First-principles data

[DFT-PBEsol] CaHgAs [C2/m]: formation energy per atom = -0.71 eV atom⁻¹
[DFT-r2SCAN] tetragonal manganese(II) telluride (MnTe) [I4/m]: ρ_calc = 5.611 g cm⁻³, average distance from each atom to its closest neighbor = 2.823 Å, cell parameter a = 10.33 Å, cell parameter along the c axis = 4.054 Å, ⟨d⟩ from the Mn site to its 7 NNs = 2.898 Å [experiment: MnTe (hexagonal, P63/mmc): density 6 g/cm³ (298 K)]
[RPA@PBEsol] tetragonal CoNi [P4/nmm] (remark: doubtful: it includes the strain energy of another functional's geometry): formation energy per atom = -0.02 eV atom⁻¹
[B3LYP] tetragonal Pb4CdSeTe4 [I4/mmm]: median of the energy distribution of optical transitions = 3.053 eV